## pyrochlore-type La2Zr2O7 (110) on top of cubic LaAlO3 (110)
r2SCAN+rVV10 results
work of separation: 1.35 J/m2
shortest interatomic distance across the interface: 1.85 Å
interface dipole potential: -0.561 eV

## cubic BP (111)B on top of rhombohedral YOF (0001)
r2SCAN+rVV10 results
work of separation: 0.396 J/m2
shortest interatomic distance across the interface: 3.01 Å
interface dipole potential: 0.0143 eV

## cubic GaN (100) on top of cubic NaF (100)
r2SCAN+rVV10 results
work of separation: 0.926 J/m2
shortest interatomic distance across the interface: 2.27 Å
interface dipole potential: 2.56 eV

## B2 NdCd (100) on top of rhombohedral InF3 (11-20)
r2SCAN+rVV10 results
remark: this method failed a lab check: work of separation
work of separation: 4.74 J/m2

## cubic CdS (110) on top of tetragonal InGaP2 (100) [zincblende (110)]
r2SCAN+rVV10 results
work of separation: 1.50 J/m2
shortest interatomic distance across the interface: 2.35 Å
interface dipole potential: -0.122 eV

## high-temperature BaSiO3 (001) on top of cubic ZnSe (100)
r2SCAN+rVV10 results
work of separation: 0.826 J/m2
shortest interatomic distance across the interface: 1.94 Å
interface dipole potential: -2.17 eV

## P63/mmc Ti(0001) on Fm-3m Rb2O(111)
r2SCAN+rVV10 results
remark: this method failed a lab check: work of separation
work of separation: 0.498 J/m2

## trigonal MgCl2 (0001) on top of rhombohedral B6As (0001)
r2SCAN+rVV10 results
work of separation: 0.216 J/m2
shortest interatomic distance across the interface: 3.37 Å
interface dipole potential: -0.322 eV

## Pnma NaMgF3(001) on I4mm BaSrTi2O6(100) [perovskite (110)]
r2SCAN+rVV10 results
work of separation: 1.97 J/m2
shortest interatomic distance across the interface: 2.01 Å
interface dipole potential: -0.0165 eV

## Fm-3m AgCl(100) on Cmc21 BaZnF4(010)
r2SCAN+rVV10 results
work of separation: 0.425 J/m2
shortest interatomic distance across the interface: 2.44 Å
interface dipole potential: 0.451 eV

## Pm-3m TbHg(110) on F-43m GaP(110)
r2SCAN+rVV10 results
remark: this method failed a lab check: work of separation
work of separation: 2.12 J/m2

## cubic BaNbO3 (110) on top of rhombohedral AlF3 (11-20)
r2SCAN+rVV10 results
remark: this method failed a lab check: work of separation
work of separation: 1.74 J/m2